Formula; Symmetry; System; Method; Remark; CBM effective mass [m_0]
AgHg2GaSe3S; Cm; -; HSE06; -; 0.07
orthorhombic RbKAsOF5; Imm2, #44; -; r2SCAN; -; 0.83
Pb4CdTe5; C2/m; -; PBEsol; doubtful: it relaxed to a cell whose proportions differ from the given one's by over 8%; 0.13
triclinic Ga2InB2N5; P1, #1; -; r2SCAN; -; 0.31
In2TeS; Pmn21; -; WC; -; 0.18
ZrPt2S2Se4; Cm; sheet, 4 layers; rVV10; -; 0.45
monoclinic Mo5S3Se7; Cm, #8; ultrathin sheet, 1 layer; LDA; -; 0.50
monoclinic Zn2MgHgTe4; Pm, #6; -; PBEsol; -; 0.08
orthorhombic BiSr2RbO5; Immm, #71; -; r2SCAN+D3(BJ); -; 0.58
Sn3S2Se4; C2/m; -; r2SCAN+D3(BJ); doubtful; 0.36
monoclinic AgYCaS3; P21/m, #11; -; r2SCAN; -; 0.55
monoclinic Pt2SnO6; C2/m, #12; ultrathin sheet, 1 layer; r2SCAN+D3(BJ)-ATM; doubtful; 1.34
monoclinic Pb6S5Te; C2/m, #12; -; HLE16; doubtful; 0.26
tetragonal VNbY2Se8; I-4, #82; -; r2SCAN; -; 1.32
trigonal IrCdRbCl6; P312, #149; -; r2SCAN; doubtful; 5.00
rhombohedral BiSbIn2O6; R3, #146; -; LDA; -; 1.33